Calculated properties

When a substitutional Br impurity at the Se site (Br_Se) (site 3 of 4) in ordered GaTe₀.₅Se₀.₅ (P3m1) (1 in every 12 substituted) is calculated with PBE+D3(BJ) (remark: doubtful), the net spin magnetic moment per cell is 0.121 μB and the highest spin moment of any atom is 0.009 μB.
We ran WC on a substitutional In impurity at the Si site (In_Si) in 2H-SiC (1 in every 18 substituted) (remark: doubtful) and found that its net spin magnetic moment per cell is 0.291 μB and its highest spin moment of any atom is 0.016 μB.
When a substitutional Ge impurity at the Bi site (Ge_Bi) in Na₃BiO₄ (P2/c) (1 in every 4 substituted) is calculated with r²SCAN, the net spin magnetic moment per cell is 1 μB and the highest spin moment of any atom is 0.413 μB.
We ran GGA-PBE on Ru substituting for Nb (site 2 of 2) in NaLiNb2O6 (R3) (1 in 8) and found that its net spin magnetic moment per cell is 3 μB.
When a neutral Li vacancy in NaLiAsPN4 (I-4) (32-atom cell) is calculated with GGA-PBE, the net spin magnetic moment per cell is 0.938 μB and the highest spin moment of any atom is 0.111 μB.
We ran GGA-PBEsol on a substitutional N impurity at the O site (N_O) (site 2 of 4) in ordered Hf₀.₅Zr₀.₅O₂ (Pc) (doped with 6.25% nitrogen) and found that its net spin magnetic moment per cell is 0.999 μB and its highest spin moment of any atom is 0.423 μB.
We ran GGA-PBE on a neutral Zn monovacancy (V_Zn) in B3 ZnO (32-atom supercell) (remark: doubtful: the moment doesn't fit the electron count, so bands are partly filled on this k-mesh) and found that its net spin magnetic moment per cell is 1.146 μB and its highest spin moment of any atom is 0.141 μB.
When a neutral In vacancy in Cu2InScO4 (P-3m1) (32-atom cell) is calculated with PBE+U, the net spin magnetic moment per cell is 3 μB and the highest spin moment of any atom is 0.240 μB.
When a substitutional Cd impurity at the In site (Cd_In) (site 1 of 4) in In₂GaN₃ (P3m1) (doped with 6.25% cadmium) is calculated with GGA-PBE (remark: doubtful: the moment doesn't fit the electron count, so bands are partly filled on this k-mesh), the net spin magnetic moment per cell is 0.707 μB and the highest spin moment of any atom is 0.128 μB.
When a neutral Ga monovacancy (V_Ga) (site 2 of 3) in ordered Ga₁.₅Al₀.₅O₃ (R3) (40-atom supercell) is calculated with r²SCAN+D4, the net spin magnetic moment per cell is 3 μB and the highest spin moment of any atom is 0.565 μB.
We ran GGA-PBE on a neutral Cd vacancy in CdAlInTe4 (I-4) (35-atom cell) (remark: doubtful) and found that its net spin magnetic moment per cell is 0.208 μB and its highest spin moment of any atom is 0.023 μB.
When a substitutional Ge impurity at the Sb site (Ge_Sb) in In₃P₂Sb (P3m1) (1 in every 4 substituted) is calculated with DFT-LDA (remark: doubtful: the moment doesn't fit the electron count, so bands are partly filled on this k-mesh), the net spin magnetic moment per cell is 0.648 μB and the highest spin moment of any atom is 0.154 μB.
When a substitutional vanadium impurity at the W site (site 1 of 3) in ordered W₀.₇₅Mo₀.₂₅O₃ (P4) (1 in every 6 substituted) is calculated with GGA-PBEsol (remark: doubtful: the moment doesn't fit the electron count, so bands are partly filled on this k-mesh), the net spin magnetic moment per cell is 0.567 μB and the highest spin moment of any atom is 0.084 μB.
When a substitutional Mn impurity at the Fe site (Mn_Fe) in a sheet of H₂FeO₂ (1 in every 7 substituted) is calculated with r²SCAN, the net spin magnetic moment per cell is 29 μB and the highest spin moment of any atom is 4.555 μB.
We ran GGA-PBE on a substitutional N impurity at the O site (N_O) (site 2 of 6) in ordered Sn₀.₅Si₀.₅O₂ (P2) (doped with 4.17% nitrogen) and found that its net spin magnetic moment per cell is 1 μB.
We ran r²SCAN+rVV10 on neutral antisite Ta on the Li sublattice (Ta_Li) in LiTaO₃ (Cmcm) (30-atom supercell) and found that its net spin magnetic moment per cell is 2 μB and its highest spin moment of any atom is 0.570 μB.
When a substitutional Mn impurity at the Zn site (Mn_Zn) (site 1 of 3) in ordered Mg₀.₂₅Zn₀.₇₅O (Cm) ((11-20)-oriented, in-plane biaxial strain of -2.4%, 1 of 12 sites doped) is calculated with PBE+U, the net spin magnetic moment per cell is 5.001 μB and the highest spin moment of any atom is 4.548 μB.
When a neutral B vacancy in Ga2AlBN4 (Pm) (32-atom cell) is calculated with DFT-LDA, the net spin magnetic moment per cell is 3 μB and the highest spin moment of any atom is 0.685 μB.
When a substitutional Mn impurity at the Zn site (Mn_Zn) (site 2 of 2) in MgHg₃Zn₂O₆ (P3m1) (1 in every 6 substituted) is calculated with rVV10 (remark: doubtful: the moment doesn't fit the electron count, so bands are partly filled on this k-mesh), the net spin magnetic moment per cell is 4 μB and the highest spin moment of any atom is 2.786 μB.
We ran GGA-PBEsol on a neutral Zn vacancy (site 3 of 3) in CdZnO2 (P3m1) (36-atom cell) (remark: doubtful: the moment doesn't fit the electron count, so bands are partly filled on this k-mesh) and found that its net spin magnetic moment per cell is 0.750 μB and its highest spin moment of any atom is 0.086 μB.
We ran r²SCAN on a substitutional In impurity at the Ge site (In_Ge) (site 2 of 2) in ordered Ge₀.₇₅Si₀.₂₅O₂ (C2) (1 in every 6 substituted) and found that its net spin magnetic moment per cell is 1 μB and its highest spin moment of any atom is 0.481 μB.
When Bi substituting for Ge in zinc-blende SiGe (F-43m) (1 in 16) is calculated with DFT-LDA (remark: doubtful), the net spin magnetic moment per cell is 0.002 μB and the highest spin moment of any atom is 0.000 μB.
When a substitutional B impurity at the Zn site (site 3 of 3) in Hg3Zn3S5Se (P3m1) (substituted fraction x = 1/9) is calculated with GGA-PBEsol (remark: doubtful: the moment doesn't fit the electron count, so bands are partly filled on this k-mesh), the net spin magnetic moment per cell is 0.554 μB and the highest spin moment of any atom is 0.028 μB.
When Ga substituting for Ge in GeSiS4 (I-4) (1 in 5) is calculated with RPBE (remark: doubtful: the moment doesn't fit the electron count, so bands are partly filled on this k-mesh), the net spin magnetic moment per cell is 0.762 μB and the highest spin moment of any atom is 0.063 μB.